Computed values

formula	space group	system	functional	remark	result
RhPS	P213	-	DFT (r2SCAN)	-	static dielectric constant κ 18.3
SrCuInSe3	P21/m	absolute temperature 300 K	r2SCAN+rVV10	-	lattice thermal conductivity κL of an individual 100 nm crystallite along the a axis 0.83 W/mK; b-axis κph within one 100 nm crystallite 1.6 W/mK; intragranular κ_lat along the c axis (grain size 100 nm) 0.94 W/mK
Zn2NI	Pnma	-	DFT (r2SCAN)	-	mean phonon frequency ⟨ω⟩ for Zn atoms 150 cm⁻¹; mean phonon frequency ⟨ω⟩ for N atoms 571 cm⁻¹; mean phonon frequency ⟨ω⟩ for I atoms 76 cm⁻¹
Cd2Ge2AsP3	C2	absolute temperature 300 K	DFT (r2SCAN)	-	frequency at 50% cumulative lattice thermal conductivity 34 cm⁻¹; frequency at 90% cumulative lattice thermal conductivity 78 cm⁻¹
BaGaH5	P21	mobile electrons	HSE06 + SOC	-	S (600 K, doping 1e+18 cm⁻³) -598 μV/K; S (600 K, doping 1e+19 cm⁻³) -401 μV/K; S (600 K, doping 1e+20 cm⁻³) -209 μV/K; S (600 K, doping 1e+21 cm⁻³) -58 μV/K
NiHfCl6	P-31c	absolute temperature 300 K	r2SCAN+U+rVV10	-	lattice thermal conductivity κL of an individual 100 nm crystallite along the a axis 2.2 W/mK; b-axis κph within one 100 nm crystallite 2.2 W/mK; intragranular κ_lat along the c axis (grain size 100 nm) 0.57 W/mK
Sr2CaMoO6	Fm-3m	-	DFT (r2SCAN)	-	formation energy -2.87 eV per atom
tungsten trioxide (WO3)	Pnma	holes in the valence band	r2SCAN + SOC	The undoped crystal's own electrons and holes change the coefficient by 10 μV/K or more up to 10¹⁹ per cm³ at 900 K, and the second set's often at heavier doping and lower temperature too. Those values hang on the gap, and on giving electrons and holes the same relaxation time. r2SCAN usually makes a gap too narrow. HSE06 gives these bands a gap of 1.95 eV	S (600 K, doping 1e+18 cm⁻³) 865 μV/K; S (600 K, doping 1e+19 cm⁻³) 667 μV/K; S (600 K, doping 1e+20 cm⁻³) 469 μV/K; S (600 K, doping 1e+21 cm⁻³) 273 μV/K
TiP-type zirconium monoarsenide	-	-	DFT (r2SCAN)	without LO-TO splitting	highest Γ-point phonon frequency 259 cm⁻¹
Rh2Al5	P63/mmc	-	DFT (r2SCAN)	-	plasma frequency 2.5 eV; vF,rms 0.66 ×10⁶ m/s; density of states at the Fermi level for both spins 0.09 per eV per atom; λep 0.13; transport e-ph coupling strength (λtr) 0.13; λtr-weighted median phonon energy 21 meV
Se2O2F2	C2	-	r2SCAN+rVV10 and r2SCAN	-	strongest IR peak position 815 cm⁻¹; maximum IR mode intensity 888 km/mol; combined IR intensity of all vibrational modes 3494 km/mol; highest polar LO phonon frequency 883 cm⁻¹
calcium carbonate-IIIb	-	mobile electrons	HSE06 + SOC	-	S (900 K, doping 1e+18 cm⁻³) -781 μV/K; S (900 K, doping 1e+19 cm⁻³) -582 μV/K; S (900 K, doping 1e+20 cm⁻³) -384 μV/K; S (900 K, doping 1e+21 cm⁻³) -190 μV/K